Calculated properties

1. NbHfAlO₆ in P4₂nm: SCAN density 6.65 g/cm³
2. SrCaYInTe4 in P2/m, temperature: 300: r2SCAN meta-GGA lattice thermal conductivity along c at 300 K by the Boltzmann equation in r2SCAN 1.69 W/(m K)